wurtzite AlN [P63mc], Sc on Al's site next to interstitial H, charge 0, spin 1/2, about Cs symmetry, nucleus: Al with 4 N at 1.88 to 1.90 Å, 3.95 Å from the atom with the most spin, mean of 2 alike / DD-PBE0 on HSE06 geometries (remark: this charge is never the stable one) / ²⁷Al nuclear quadrupole coupling constant (NQCC) 1.66 MHz / spin density integrated over the atom's Voronoi cell 0.011 electrons